Simulation summary

Q: What does RPBE give for Cu solute atom at the Σ3 (112) symmetric tilt grain boundary about [1-10] in fcc Rh (areal solute density 1/0.71 nm⁻²) (remark: the same calculation in r2SCAN missed its lab check)?
A: The minimum segregation energy over all sites, relative to a substitutional site in bulk Rh (negative if bound) is -0.12 eV.